Simulation summary

We ran r2SCAN on monoclinic β-Ga2O3 (C2/m) with 4.17% of the Ga atoms replaced by Bi (1.6×10²¹ cm⁻³) (periodic supercell, dopant charge state q = 0, site next to 6 O, undoped r2SCAN cell parameters, site point group m, SOC not included) (remark: not checked against measurements; one dopant per cell can't show mixed charge states) and found that its free-carrier-to-dopant ratio n_free/N_dop (carriers in host bands) is 0.00. When one Ca atom on free-standing monolayer 1H-WSe2 with two neighbouring empty Se columns is calculated with HSE06+rVV10 on r2SCAN+rVV10 geometries (remark: the same calculation in r2SCAN+rVV10 missed its lab check; an electronic state is unsure; the highest hop lies on one face, not in the crossing), the E_TS (through-sheet penetration, free atom = 0) is -1.96 eV and the energy relative to an adatom on the pristine sheet at the transition state for passing through is -1.22 eV. When a freestanding (001)-oriented monoclinic ZrO2 (P21/c) thin film with a thickness of 6 cation layers (2×1, no adsorbates, 1 Al_Zr + 1 F_O / 54 Å², dopants in cation layer 2 counted from the surface) is calculated with r2SCAN+rVV10 (remark: this method missed its lab check), the Al segregation energy with respect to the middle of the slab (negative values favor segregation) is -0.615 eV per Al. When interstitial Pt (Pt_i) diffusion in theta-Al2O3 (path: the lowest for long-range travel along one line, charge +2) is calculated with HSE06 (remark: not checked against measurements), the E_mig is 1.12 eV. We ran RPBE on r2SCAN geometries on Li migration by the interstitial mechanism in Nb4N3 [I4/mmm] (remark: not checked against measurements) and found that its in-plane migration barrier, (001) plane is 1.63 eV, its 3D migration barrier is 2.07 eV and its dissolution energy of Li at the rate-limiting saddle point (reference: bulk lithium) is 4.94 eV. We ran ωB97M-V//ωB97X-D3(BJ) on the gas-phase reaction WO(OH)Cl3 + H2O → WO(OH)2Cl2 + HCl (remark: this method missed its lab check on activation energies) and found that its activation enthalpy ΔH‡ at 298 K for the singlet pathway from isolated reactants is -4.7 kJ mol⁻¹. We ran HISS on interstitial H in amorphous In-La oxide (In:La = 5:1) (remark: a learned potential made the glass; not checked against measurements) and found that its standard deviation over sites of the lowest single-hop barrier for proton transfer to another O, charge +1 is 0.35 eV and its standard deviation over sites of the lowest single-hop migration barrier for H moving between metal atoms, charge state -1 is 0.23 eV. When Ga_Mg-doped MgZnO2 (Pmc21) at 6.25% site fraction, 1.3×10²¹ Ga/cm³ (periodically doped ordered alloy, neutral impurities, r2SCAN cell parameters from before doping, excluding SOC) is calculated with HSE06 on r2SCAN geometries (remark: this method missed its lab check), the m_opt,a of the pristine host under rigid-band electron doping to the same carrier concentration is 0.480 m_0, the optical (conductivity) effective mass of electrons in the b direction (undoped host, RBA, same carrier density) is 0.496 m_0 and the optical effective mass along the c axis (undoped host, rigid bands, same electron concentration) is 0.488 m_0. We ran rev-vdW-DF2 on HF adsorbed on Rh(111) precovered with 11.9 F per nm² (1.01 nm² cell) (remark: an adsorbed state may be short-lived) and found that its net atoms-in-molecules (AIM) charge of the adsorbate is 0.08 e, its Δφ on adsorption is -0.08 eV and its highest unscaled harmonic adsorbate frequency ω_max is 1887 cm^-1. We ran ωB97M-V//ωB97X-D3(BJ) on the vapor-phase conversion of Ru(PF3)4 into RuHCl(PF3)4 via HCl oxidative addition (remark: this method missed its lab check on activation energies) and found that its activation enthalpy ΔH‡ at 298 K for the singlet pathway from isolated reactants is -49.8 kJ mol⁻¹. When an O atom (bonded to 1 In, 1 Ga and 2 Zn; to 1 Ga and 2 Zn without the defect; 2.92 Å from the defect) at an O vacancy (charge +2; the missing O was bonded to 1 Ga and 2 Zn; nearest metals Zn at 2.0 Å, Ga at 2.4 Å, Zn at 2.7 Å, Zn at 2.8 Å and Ga at 3.3 Å) in amorphous indium gallium zinc oxide with an atomic ratio of In:Ga:Zn = 2:1:3 is calculated with r2SCAN (remark: not checked against measurements; a learned potential made the glass; includes a lasting rearrangement of the glass; without the cell's charged background, about 0.2 eV higher per unit of positive charge; with the core hole its sign may differ), the initial-state O 1s binding energy relative to the average for oxygen in the defect-free film is 0.27 eV and the O 1s BE shift (initial state only, same atom, defective minus pristine) is 0.22 eV. When the fourth transition state in the aqueous cleavage of the Si-O bond of Si-OH at a corner of the cage Si4O6, whose other corners bear H (a cluster model of SiO2) by acid hydrolysis with H3O⁺ (3 further explicit waters, etchant at 1 mol/L, associative path; at this point: Si-O breaks) is calculated with ωB97M-V/SMD//B3LYP-D4, the Si–O(leaving group) Wiberg bond index is 0.15, the IAO atomic charge at the Si centre is 1.91 e and the leaving-oxygen IAO charge is -0.75 e. We ran HSE06 on an O vacancy near the interface of amorphous Y2O3 on amorphous SiO2 (3.0 Å into the amorphous SiO2 from interface 1, at a site bonded to 2 Si, Fermi level at the VBM of amorphous Y2O3, against O2 molecules) (remark: one site in one model; a nearby site is lower; a lower state of another sort isn't counted; includes a wider rearrangement of the stack; not converged with the cell's size; not checked against measurements) and found that its formation energy of the defect with charge q = +2 is 0.92 eV. When a W-on-Al substitution in ordered Ga0.5Al0.5Sb [No. 115] (ordered alloy) is calculated with HSE06 (remark: spin-orbit coupling matters here, and is left out; less sure for a partly filled d or f shell; a charge may not be stable), the acceptor level (−/0) above E_v is 1.04 eV and the acceptor level (−/0) below E_c is 0.06 eV. When an interfacial As-vacancy–F complex in the coherently strained In0.5Ga0.5As/InP(001) heterostructure (within In0.5Ga0.5As, 0.8 Å from interface no. 1) is calculated with HSE06 (remark: one site in one model; one charge is only metastable; this method missed its lab check), the E_t − E_v (+2/+1), In0.5Ga0.5As is 0.56 eV. When initially bare anatase TiO2(101), after adsorbing 7.8 HCl per nm² (1.16 nm² cell) is calculated with r2SCAN+rVV10 (remark: a rebuilt layer, which a real surface needn't reach), the post-modification mean Bader charge of surface O bound to 1 added H is -1.23 e and the mean d(O–Ti) of intact back bonds, post-modification, surface O with 1 added H is 1.969 angstrom. When the reaction SiH3* + H* → SiH2* + H2(g) (elimination from an adsorbed fragment; the group's H leaves with the other site's H) at neighbouring atoms of two dimers in one row (Ge-SiH3 and Ge-H) on Ge(001)-(2×1) with all other surface sites capped by H (lateral cell area of 2.56 nm²) is calculated with r2SCAN+rVV10, the TS bond length of the Si–H bond that is cleaved is 2.53 angstrom, the TS bond length of the Ge–H bond that is cleaved is 2.56 angstrom and the ν_i(TS), lower bound is 218 cm^-1. When a Pd-on-Ti substitution in RuTi intermetallic [No. 221] (chemical potentials bounded by the elemental phases or spontaneous vacancy formation, competing compounds not considered) is calculated with RPBE on r2SCAN geometries (remark: not checked against measurements; may not be converged with the cell's size), the dissolution energy of Pd from bulk Pd (Ru-rich) is 0.58 eV and the dissolution energy of Pd from bulk Pd (Ti-rich) is 2.06 eV. When As substituting for Si at the metastable form of the coincidence interface of tetragonal MoSi2(110) with O-terminated α-quartz SiO2(0001) (1.59 nm² of interface per solute atom, surface cell ratio 9:7, relative rotation 19°, residual SiO2 strain 4.4% / 4%) is calculated with PBEsol (remark: the same calculation in r2SCAN missed its lab check; an idealized interface, with no sites tried inside the SiO2; the partner has distorted; the clean interface may be only metastable; the conductor would break within itself first; the fracture surfaces are metastable; the bare oxygen-rich face may have a lower form), the Δ(2γ_int) per solute atom in the Rice-Wang model, solute on the MoSi2 fracture surface (negative = embrittling) is -1.35 eV. When the gas-phase reaction SnCl3F + HF → SnCl2F2 + HCl is calculated with ωB97M-V//ωB97X-D3(BJ), the Eckart transmission coefficient for the highest-energy transition state at 100 °C is 1.2, the Eckart transmission coefficient for the highest-energy transition state at 200 °C is 1.1, the Eckart transmission coefficient for the highest-energy transition state at 300 °C is 1.1 and the Eckart transmission coefficient for the highest-energy transition state at 400 °C is 1.1. We ran RPBE//rev-vdW-DF2 on the reaction NiCp(NO)* → Ni(cyclo[CCHCHCHCH])(NO)* + H* on Ni/Si-terminated NiSi(111) precovered with 5.2 CH3 per nm² (1.16 nm² cell) (remark: the layer rearranges into a higher form than its reference, and a lower one may exist; an adsorbed state may be short-lived; the barrier may be too high, as the path starts above the reactants' lowest state; the reactant is unbound in this method, so this means little) and found that its E_TS − E_IS, with the adsorbed reactant as initial state is 1.77 eV. When an O atom (neighbours Zn at 2.09 Å (which has 4 O), In at 2.13 Å (6 O), In at 2.15 Å (5 O), In at 2.23 Å (6 O); 3.03 Å from the defect) at interstitial H (charge -1; as H on metal; nearest metals Zn at 1.7 Å, In at 2.0 Å, Ga at 3.0 Å, In at 3.3 Å and Zn at 3.4 Å) in amorphous indium gallium zinc oxide with an atomic ratio of In:Ga:Zn = 3:2:1 is calculated with r2SCAN ΔSCF (remark: not checked against measurements; a learned potential made the glass; usually not the lowest form at this charge; includes a lasting rearrangement of the glass; without the cell's charged background, about 0.2 eV higher per unit of positive charge), the ΔBE(O 1s) relative to the O mean in the defect-free film is -0.69 eV. We ran DD-PBE0 on HSE06 geometries on a Ge-on-Zr substitution adjacent to a Sc-on-Zr substitution in monoclinic ZrO2 (charge 0, spin 1/2, about C1 symmetry, nucleus: Zr with 7 O at 2.04 to 2.33 Å, 2.17 Å from the atom with the most spin) (remark: a lower, rearranged state exists; the isotropic part is numerically unsure by about 3 MHz; the isotropic part lacks core polarization) and found that its ⁹¹Zr Fermi contact term A_iso is 12.5 MHz. When the reaction Nb-O + H2S → Nb-SH + H-O of one molecule with one Nb-O bond in non-crystalline Nb2O5 (single 3.39 Å bond picked for low TS energy, attacked Nb 5-fold coordinated by O, leaving O 2-fold coordinated by Nb with its other bonds at 113° and 134° to this one) is calculated with r2SCAN on r2SCAN+rVV10 geometries (remark: barely checked against measurements; a learned potential made the glass; other bonds change too; probably about 0.2 eV too low, to judge by coupled cluster on molecules; the search is unsure in glasses with a metal; the attacked bond doesn't fully break; a higher saddle may lie on the way), the ΔE‡ relative to the molecule's lowest minimum beside the bond is 0.23 eV.